According to r2SCAN, Mg2HfO4 (Pbam) has a lowest optical phonon frequency at Γ (imaginary shown as negative) of 75.56 cm⁻¹, a lattice thermal conductivity (κxx + κyy + κzz)/3 at 300 K of 6.346 W/m·K and an isotropic average of the lattice thermal conductivity tensor at 300 K in the absence of isotopic disorder of 6.389 W/m·K.
According to TPSS, AgMnO2 (C2/m) (-1% biaxial strain in the (100) plane) (remark: not the ground state) has a magnetization M of 1.00 μ_B/atom.
At the TASK level, NaGaPH (P3m1) shows a computed band gap of 3.09 eV.
At the PBEsol level, orthorhombic tridymite (silicon(IV) oxide) (C2221) (-1% uniaxial strain along [001]) shows a lowest optical phonon frequency at Γ (imaginary shown as negative) of 49.33 cm⁻¹.
According to HSE06, BaIn4Ge2Si (P4/mmm) has an average DOS within approximately ±0.2 eV of the Fermi level of 0.347 states/eV per atom.
According to LDA, ordered GaTe0.5Se0.5 (R3m) has a volume per atom of 26.2 Å3/atom.
At the PBEsol level, Rb2AuCl (Cmcm) (-1.2% uniaxial strain along [010]) (remark: without LO-TO splitting) shows a highest Γ-point phonon frequency of 155 cm⁻¹.
According to r2SCAN, Ti2NbW3N6 (R3) has a mass density of 11.40 g/cm³, a mean distance to the closest neighbouring atom of 2.149 Å, a lattice parameter a of 4.936 Å, a lattice constant c of 17.06 Å and a mean bond length between the W site and its 6 nearest neighbours of 2.174 Å.
At the HISS level, Ga4NP2Sb (P3m1) (+2% uniaxial strain along [1-100]) shows an average DOS within approximately ±0.2 eV of the Fermi level of 0.063 states/eV per atom, an E_strain of 0.071 meV/atom and a uniaxial tensile stress (negative in compression) of -1.443 GPa.
At the vdW-DF2 level, aluminium monotelluride (R-3m) shows a volume per atom of 34.7 Å3/atom.
At the MACE-MPA-0 (machine-learned potential) level, Sn4Te5 (I4/m) shows a second-order elastic constant C44 of 8.68 GPa, a Poisson's ratio (Hill) of 0.271, a polycrystalline P-wave velocity of 2.736 km/s, a polycrystalline transverse sound velocity of 1.534 km/s and a ΘD (elastic) of 157.9 K.
According to LDA, La2Si2Te (R-3m) has an average DOS within approximately ±0.2 eV of the Fermi level of 0.366 states/eV per atom.